Simulation summary

reaction MoCp(CO)2(NO)* → Mo(CO)2(NO)* + (Cp)* on Mo(110) precovered with 4.6 H per nm², slab cell with a surface area of 1.75 nm² by harmonic transition-state theory on RPBE//rev-vdW-DF2 (remark: DFT didn't follow the whole path; may be too fast, as any rise to the separated fragments isn't counted) → log10(kf/s⁻¹) at 200 °C -16.5, log10(kf/s⁻¹) at 300 °C -11.2, log10(kf/s⁻¹) at 400 °C -7.5, log10 of the reactive sticking probability at 300 °C, assuming no blocking by the layer -1.9
CH2CHCHCCCH2(a) → CH2CCCHCHCH(a) + H(a) on IrAl(110)-Al/Ir by harmonic transition-state theory on optB88-vdW//rev-vdW-DF2 (remark: the same calculation in rev-vdW-DF2 missed its lab check on barriers) → log10(kf/s⁻¹) at 200 °C 6.4, log10(kf/s⁻¹) at 300 °C 7.6, log10(kf/s⁻¹) at 400 °C 8.5, log10 of the reverse rate constant in s⁻¹ at 300 °C, per site at unit coverages 5.2, log10 of the reaction probability per incident gas molecule at 300 °C 0.0
scission of chemisorbed SiCl2F into adsorbed SiCl2 and adsorbed F on CsCl-type RuSi(110) with Ru/Si termination by harmonic transition-state theory on optB88-vdW//rev-vdW-DF2 (remark: the same calculation in rev-vdW-DF2 missed its lab check on barriers) → log10(kf/s⁻¹) at 200 °C 1.6, log10(kf/s⁻¹) at 300 °C 3.5, log10(kf/s⁻¹) at 400 °C 4.9, log10 of the reverse rate constant in s⁻¹ at 300 °C, per site at unit coverages 8.4
H-transfer step from adsorbed CCH2CH2CHCCH2CHC to the Ir(211) surface, CCH2CH2CHCCH2CHC* → CCH2CH2CCCH2CHC* + H* by harmonic transition-state theory on rev-vdW-DF2 (remark: this method missed its lab check on barriers) → log10(kf/s⁻¹) at 200 °C 4.4, log10(kf/s⁻¹) at 300 °C 5.9, log10(kf/s⁻¹) at 400 °C 7.0, log10 of the reverse rate constant in s⁻¹ at 300 °C, per site at unit coverages -1.1